Simulation summary

When MgZn<sub>5</sub>S<sub>3</sub>Se<sub>3</sub> (P3m1) is calculated with DFT-PBE, the hole mass (harmonic mean over directions) is 0.379 m_e.
When ordered Cd<sub>0.5</sub>Zn<sub>0.5</sub>S<sub>0.75</sub>Se<sub>0.25</sub> (Cm) is calculated with DFT-PBEsol, the hole mass (harmonic mean over directions) is 0.342 m_e.
We ran LDA (VWN) on alpha-SnSe (Pnma) (+2.25% [010] uniaxial strain) (remark: doubtful) and found that its hole mass (harmonic mean over directions) is 0.243 m_e. Measurements on unstrained SnSe (orthorhombic, distorted NaCl, Pnma) find a hole mass of 0.15 m_e.
We ran DFT-PBEsol on CsCdF2I (Pmmm) (-1% biaxial strain in the (001) plane) and found that its hole mass (harmonic mean over directions) is 0.680 m_e.
We ran DFT (r2SCAN) on anatase-type SnO<sub>2</sub> ((100) plane strained biaxially by -1.5%) (remark: doubtful) and found that its hole mass (harmonic mean over directions) is 3.087 m_e.
When ordered In<sub>1.5</sub>Ga<sub>0.5</sub>O<sub>3</sub> (R3) is calculated with DFT (LDA) (remark: doubtful), the hole mass (harmonic mean over directions) is 1.671 m_e.
We ran DFT-PBE on InGaO3 (Cm) and found that its hole mass (harmonic mean over directions) is 1.918 m_e.
When ordered In<sub>0.5</sub>Al<sub>0.5</sub>Sb (P3m1) is calculated with DFT (r2SCAN), the hole mass (harmonic mean over directions) is 0.141 m_e, the shear modulus (Hill average) is 26.57 GPa, the Young's modulus (Hill average) is 67.56 GPa, the elastic constant C11 is 87.73 GPa and the elastic constant C12 is 33.72 GPa.
When SnWO<sub>5</sub> (Pmn2<sub>1</sub>) (+1.6% [001] uniaxial strain) is calculated with DFT-PBE, the hole mass (harmonic mean over directions) is 2.305 m_e, the energy relative to the unstrained cell is 1.375 meV/atom and the uniaxial stress, positive in tension is 2.069 GPa.
We ran DFT (LDA) on ordered In<sub>0.25</sub>Ga<sub>0.75</sub>Te<sub>0.25</sub>Se<sub>0.75</sub> (P3m1) ((0001) plane strained biaxially by -2.4%) and found that its hole mass (harmonic mean over directions) is 0.343 m_e.
When MgPbO<sub>2</sub> (P4mm) is calculated with DFT (LDA) (remark: doubtful), the hole mass (harmonic mean over directions) is 1.207 m_e.
When TaVO5 (P2/m) is calculated with DFT-PBEsol (remark: doubtful), the hole mass (harmonic mean over directions) is 1.649 m_e.